Calculated properties

Rb₂MnSnS₄ [I4̄2m] by r2SCAN => E_form -1.11 eV atom⁻¹
CaPd₂Ge₂ [I4/mmm] by HSE06 => mean density of states in a window of roughly ±0.2 eV centred on E_F 0.420 states/eV per atom